rock-salt magnesium monoxide, pair made of a B substitutional on Mg and a Sc substitutional on Mg (B_Mg–Sc_Mg), charge +1, spin 1/2, about Cs symmetry, nucleus: O with 4 Mg at 1.98 to 2.12 Å and 1 Sc at 2.04 Å, 2.76 Å from the atom with the most spin, mean of 2 alike / r²SCAN on HSE06 geometries / C_Q(¹⁷O): 1.48 MHz / integrated spin magnetization in the atom's Voronoi volume: 0.044 electrons
baddeleyite-type hafnium dioxide, pair made of a Si substitutional on Hf and a Zr substitutional on Hf (Si_Hf–Zr_Hf), charge +1, spin 1/2, about C1 symmetry, nucleus: O with 3 Hf at 2.04 to 2.14 Å, 2.7 Å from the atom with the most spin / r²SCAN on HSE06 geometries / C_Q(¹⁷O): 0.38 MHz / integrated spin magnetization in the atom's Voronoi volume: 0.039 electrons